| Crystal | Space group | Functional | Remark | Average altermagnetic splitting ⟨ΔE⟩ from HSE06 [eV] |
|---|---|---|---|---|
| CuSrF5 | #15 | a study of an altermagnet's splitting in HSE06 (with r²SCAN's k-mesh correction) | from a coarse k-mesh | 0.020 |
| palladium(II,IV) fluoride | #148 | a test of r²SCAN's magnetic order (no splitting calculated) | - | 0.000 |
| Na3NiF6 | P21/c | a test of r²SCAN+U's magnetic order (no splitting calculated) | - | 0.000 |
| PtNi2O4 | #65 | a study of an altermagnet's splitting in HSE06 (with r²SCAN+U's k-mesh correction) | from a coarse k-mesh | 0.088 |
| manganese dichloride | #58 | a study of an altermagnet's splitting in HSE06 (with r²SCAN's k-mesh correction) | from a coarse k-mesh | 0.118 |
| CoMn(SeO3)2 | P21/c | a study of an altermagnet's splitting in HSE06 (with r²SCAN+U's k-mesh correction) | from a coarse k-mesh | 0.035 |
| CuPbF4 | #140 | a test of r²SCAN's magnetic order (no splitting calculated) | - | 0.000 |
| Li2MnO2 | Fdd2 | a study of an altermagnet's splitting in HSE06 (with r²SCAN's k-mesh correction) | from a coarse k-mesh | 0.036 |
| Cr2NaO5 | #15 | a test of r²SCAN+U's magnetic order (no splitting calculated) | - | 0.000 |
| TiNaF4 | #14 | a study of an altermagnet's splitting in HSE06 (with r²SCAN+rVV10's k-mesh correction) | - | 0.004 |
| MnAgSeI | #9 | a study of an altermagnet's splitting in HSE06 (with r²SCAN's k-mesh correction) | from a coarse k-mesh | 0.082 |
| Sn2CrBa3O9 | #12 | a test of r²SCAN+U's magnetic order (no splitting calculated) | - | 0.000 |
| RuCl2F2 | #14 | a test of r²SCAN+rVV10's magnetic order (no splitting calculated) | - | 0.000 |
| potassium cobalt trifluoride | #221 | a study of an altermagnet's splitting in HSE06 (with r²SCAN+U's k-mesh correction) | - | 0.001 |
| CuFeO5As | #15 | a study of an altermagnet's splitting in HSE06 (with r²SCAN's k-mesh correction) | from a coarse k-mesh | 0.086 |
| MnKP | #129 | a test of r²SCAN+rVV10's magnetic order (no splitting calculated) | - | 0.000 |